Calculated properties

gas-phase cleavage of TaF4(OH)⁺ into TaF4 and OH with charge retention on OH by ωB97M-V//ωB97X-D3(BJ) (remark: not checked against measurements) → E_diss at 0 K 6.42 eV
amorphous SiO2 with 4.1 OH/nm², band of the antisymmetric Si-C stretch of CH3 bonded to Si (mixed with the rock of CH3 bonded to Si; skeletal bend at Si bonded to two C, N and O; one mode per cell) at the reacting site before the step O-H* + O-SiMe2(NMe2)* → (O)2SiMe2* + HNMe2 (earlier: SiMe2(NMe2)2 binds at O-H and loses NMe2 as HNMe2), cell area 1.5 nm² by GGA-PBEsol (remark: such values missed their lab check in r2SCAN+rVV10; one small patch, and a learned potential made the glass) → harmonic normal-mode frequency 790 cm^-1
Nb2N (space group P-31m), H migration by the interstitial mechanism, no tunneling, in the fastest direction, within the (001) plane by r2SCAN+rVV10 + harmonic transition-state theory on rescaled r2SCAN geometries and vibrations (remark: not checked against measurements; reaching this path from the most stable site may cost more) → log₁₀ D (D in m²/s) at 100 °C -14.5, log₁₀ D (D in m²/s) at 400 °C -10.8, log₁₀ D (D in m²/s) at 800 °C -9.2, diffusion Ea (local Arrhenius slope, 400 °C) 0.60 eV, log₁₀[D₀/(m² s⁻¹)] at 400 °C -6.4
the gas-phase reaction [In(NH2)]2 → 2 In(NH2) by ωB97M(2)//PBE0-D3(BJ) (remark: not checked against measurements) → dissociation enthalpy at 298 K 118.7 kJ/mol
amorphous SiO2 with one OH group to six Si (modelled as Si36O75H6), one HF molecule by r2SCAN on r2SCAN+rVV10 geometries (remark: not checked against measurements; the glass is a bond-switching model) → ΔE_sol (free gas → lowest-energy site, negative if exothermic, median over 5 cells) -0.59 eV
homogeneous gas-phase protolytic reaction between GeH4 and HI producing GeH3I and H2 by ωB97M-V//ωB97X-D3(BJ) (remark: this method missed its lab check on activation energies) → enthalpy of activation at 298 K (singlet pathway, from separated reactants) 166.7 kJ/mol
Al(CH3)3Cl adsorbed on Mo(321) by rev-vdW-DF2 (remark: some starts fell apart, so it may be short-lived) → total net Bader charge summed over the adsorbate atoms -0.82 e, ΔΦ_ads at an area of 1.11 nm² per adsorbate -0.33 eV, harmonic ν_max of the adsorbate 3013 cm^-1
gas-phase dissociative ionization e⁻ + SiF(NMe2)3 → SiF(NMe2)2 + NMe2⁺ + 2 e⁻ by PBE0-D3(BJ)//ωB97X-D3(BJ) (remark: not checked against measurements; a ground state's spin is unsure; the ion is taken intact, though it has a lower isomer) → 0 K thermochemical limit for the reaction 12.80 eV
Cu2O(100) with a bridging OH density of 5.6 nm⁻², as a model of the native oxide on Cu, reaction O-H* + AlMe2(OiPr) → O-AlMe2* + iPrOH (AlMe2(OiPr) = isopropoxodimethylaluminium), 1.43 nm² supercell by HSE06-D3(BJ)//r2SCAN+rVV10 (remark: not checked against measurements) → ΔE, separated reactants → adsorbed products -2.15 eV, reaction energy from the separated reactants to the separated products -0.86 eV, desorption energy of the gaseous by-product 1.29 eV
amorphous phase of In-Ga-Zn-O with 3:1:1 cation stoichiometry, In atom (bonded to 5 O; to 6 O without the defect; 2.63 Å from the defect) at an O vacancy (charge 0; the missing O was bonded to 3 In; nearest metals In at 1.7 Å, In at 2.0 Å, In at 2.6 Å, Zn at 3.3 Å and In at 3.6 Å) by r2SCAN meta-GGA (remark: not checked against measurements; a learned potential made the glass; with the core hole its sign may differ) → initial-state indium 1s core-electron binding energy minus its mean value in the film without defects 0.42 eV, defect-induced initial-state shift in the In 1s binding energy of the same atom 0.12 eV
amorphous Al2O3 with 7.2 OH/nm², reaction O-H* + RuCpEt(CO)2 → O-RuEt(CO)2* + CpH (RuCpEt(CO)2 = dicarbonyl(cyclopentadienyl)(ethyl)ruthenium), A = 1.11 nm², P = 10 Pa by transition-state theory on ωB97M-V//r2SCAN+rVV10 (remark: r2SCAN+rVV10 missed its lab check on sticking probabilities; a higher saddle may lie on the way; includes a surface proton's move; one patch of a glass that a learned potential made; the slab has a lower form) → log10(r_net / s⁻¹) per site at 150 °C, competing reactions neglected -9.1, log10(r_net / s⁻¹) per site at 250 °C, competing reactions neglected -7.7, log10(r_net / s⁻¹) per site at 350 °C, competing reactions neglected -6.8, log10(r_net / s⁻¹) per site at 450 °C, competing reactions neglected -6.0
reaction Ru(cymene)(chd)* → Ru(cyclo[CH2CHCHCHCHCH])(cymene)* + H* on Ru(0001) precovered with 3.8 NH per nm², 1.59 nm² cell, chd: 1,3-cyclohexadiene, cymene: p-cymene by optB88-vdW//rev-vdW-DF2 (remark: the same calculation in rev-vdW-DF2 missed its lab check on clean surfaces' barriers; any barrier to entering the layer is left out) → transition-state energy relative to the gas-phase reactant -0.19 eV
reaction CH* → C* + H* on Si-terminated hexagonal MoSi2(10-11) by harmonic transition-state theory on r2SCAN+rVV10//rev-vdW-DF2 (remark: the same calculation in rev-vdW-DF2 missed its lab check on barriers) → log10 of the forward rate coefficient in s⁻¹ at 200 °C -3.5, log10 of the forward rate coefficient in s⁻¹ at 300 °C -0.6, log10 of the forward rate coefficient in s⁻¹ at 400 °C 1.5, log10 kb (s⁻¹ per site, unit coverages) at 300 °C -0.2
gas-phase dissociative electron attachment e⁻ + SnH3(SiMe3) → SnH2(SiMe3) + H⁻ by CCSD(T)//ωB97X-D3(BJ) (remark: not checked against measurements) → 0 K thermochemical limit for the reaction 2.40 eV
w-Al0.75Sc0.25N:B with B at 8.33% of cation sites, (0001) film, +2% biaxial strain, Al32Sc12B4N48 SQS cell, homogeneous polarization switching via the h-BN-like structure by r2SCAN+rVV10 (remark: this method missed its lab check; real films switch at far lower fields) → intrinsic switching field from the maximum slope of the energy path, forward 15.6 MV/cm, intrinsic coercive field from the maximum slope of the switching path, backward 18.0 MV/cm
Fe–Ru pair (neutral atoms, isolated), pair potential normalized to the Coulomb repulsion of the bare nuclei, lowest electronic state obtained by scalar-relativistic r2SCAN (remark: not checked against measurements) → screening function of the repulsive pair potential at 0.25 Å 0.176, screening function of the repulsive pair potential at 0.3 Å 0.136, screening function of the repulsive pair potential at 0.35 Å 0.106, screening function of the repulsive pair potential at 0.4 Å 0.0843, screening function of the repulsive pair potential at 0.45 Å 0.0677, screening function of the repulsive pair potential at 0.5 Å 0.0551
gas-phase oxidative addition Ru(cymene) + H2 → RuH2(cymene), cymene: p-cymene by PBE0-D3(BJ)//ωB97X-D3(BJ) (ωB97X-V for some structures) (remark: the same calculation in ωB97M-V missed its lab check on transition metals' reaction enthalpies) → ΔH_rxn at 298 K -139.7 kJ/mol
w-Al0.67Sc0.33N:La with La at 16.7% of cation sites, (0001) epitaxial film, +2% biaxial strain, alloy modeled by one Al24Sc16La8N48 SQS by r2SCAN+rVV10 (remark: not checked against measurements) → a 3.485 Å, lattice parameter c 5.037 Å
electron-attachment-induced fragmentation of vapor-phase RuI3 into RuI2⁻ and neutral I by CCSD(T)//ωB97X-D3(BJ) (remark: not checked against measurements) → 0 K thermochemical limit for the reaction -1.35 eV
amorphous InGaZnO4 with 6.9 OH groups/nm², N atom (in C8H25N4Sn; bonded to H, 2 C and Sn; donating an H bond to O) of reacted Sn(NMe2)4 (turned into C8H25N4Sn (with H from the slab, on Ga and O)), surface coverage 0.86 nm⁻² by r2SCAN+rVV10 (remark: one small patch, and a learned potential made the glass; the surface is metastable, as it has a lower form; other products may be lower) → N–H bond length 1.07 Å, N–C bond length 1.48 Å, N–Sn bond length 2.22 Å, r(H···O) as hydrogen-bond donor 1.58 Å, height along the surface normal, measured from the adsorbate-free slab's topmost heavy atom 0.6 Å
amorphous indium-zinc oxide (1:3 In:Zn), O atom (bonded to 2 In and 2 Zn; 2.93 Å from the defect) at an O vacancy holding one H (charge +1; as H on metal; the missing O was bonded to 3 In and 1 Zn; nearest metals Zn at 2.0 Å, In at 2.1 Å, In at 2.2 Å, In at 2.7 Å and Zn at 2.8 Å) by r2SCAN meta-GGA (remark: such values missed their lab check; a learned potential made the glass; the sign means little, as η is near 1) → electric quadrupole coupling constant C_Q of the O-17 nucleus 3.19 MHz, electric field gradient asymmetry parameter 0.92
2H-MoTe2 (P63/mmc) with As on 2.08% of the Te sites (5.4×10²⁰ cm⁻³), bulk layered crystal, periodic array of neutral dopants, at the undoped r2SCAN+rVV10 lattice, site symmetry 3m by r2SCAN+rVV10 (remark: not checked against measurements) → mean bond distance between the arsenic atom and its first neighbours 2.536 Å, As displacement from the substitutional site 0.20 Å, mean nearest-neighbour distance at the substitution site in the pristine host 2.722 Å
crystalline InGaZnO4 (R3m) containing 7.7×10²⁰ cm⁻³ of substitutional Tl on 6.25% of the In positions, gallium and zinc occupying different crystal layers, neutral dopant superlattice, r2SCAN cell parameters of the undoped host, SOC excluded by LAK on r2SCAN geometries (remark: not checked against measurements) → root-mean-square matrix element for electron scattering by dopants, multiplied by the cell volume, at wavevector transfer 0.60 Å⁻¹ and 1.09 eV from the band edge 140 eV Å³
Si–N bond cleavage by aqueous OH⁻ in the silicon nitride cluster model Si(NH2)F2-NHSiH3, 3 additional explicit water molecules, 1 M etchant, associative mechanism by PBE0-D3(BJ)/SMD//B3LYP-D4 (remark: this method missed its lab check; the change with temperature is unreliable; ωB97M-V's Si-N barriers are far below those from measured etch rates) → base-10 logarithm of the per-bond Eyring rate in s⁻¹ at 80 °C and an etchant concentration of 1 mol L⁻¹ 4.5